formula & symmetry & case & functional & lowest optical phonon at the zone centre (negative if imaginary) [cm⁻¹] \\
\hline
L12 Ni$_{3}$Sn & Pm$\bar{3}$m & - & HSE12 & 143.7 \\
KSrTi$_{2}$O$_{6}$ & P4/mmm & - & SevenNet-0 (machine-learned potential) & -142.2 \\
Sr$_{3}$GeO & Pm$\bar{3}$m & in the unit cell of Ca$_{3}$GeO & SevenNet-0 (machine-learned potential) & 63.33 \\
CSi$_{3}$ & R$\bar{3}$m & - & MACE-MPA-0 (machine-learned potential) & 97.19 \\
ordered Hg$_{0.75}$Zn$_{0.25}$Te & Pm & -2.4% [100] uniaxial strain & DFT-PBEsol & 14.11 \\
ordered Cd$_{0.25}$Zn$_{0.75}$Se$_{0.5}$Te$_{0.5}$ & Cm & +1.2% isotropic strain within the (001) plane & DFT-PBEsol & 37.93 \\
TaCu2Al3 & P4mm & - & MACE-MPA-0 (machine-learned potential) & 62.17 \\
ordered MoGe$_{0.5}$Si$_{1.5}$ & Amm2 & - & PET-MAD-S 1.6 (machine-learned potential) & 184.8 \\